Calculated properties

| compound | space group | method | cell volume per atom [Å3/atom] |
|---|---|---|---|
| CuCsCl2 | P4/nmm | DFT (PBEsol) | 26.3 |